Calculations on Sb2S2Te [I4/mmm, tetragonal] (2 GPa) with revTPSS yield a calculated band gap of 0.00 eV.
With PBE0@PBE, we obtain for Al2Mg2O5 [P-1, triclinic] a calculated smallest direct gap of 5.822 eV.
Calculations on TiNbRu2 [P4/mmm] (+1% biaxial strain in the (001) plane) with PBE yield a density of states within about 0.2 eV of the Fermi level of 0.969 states/eV per atom, a mean Fermi velocity of 3.244 10⁵ m/s, an energy relative to the unstrained cell of 2.164 meV/atom and a mean in-plane stress, positive in tension of 2.463 GPa.
With PBEsol+D3, we obtain for Sn5PbC6 [P3m1, trigonal] a hole mass (harmonic mean over directions) of 0.177 m_e.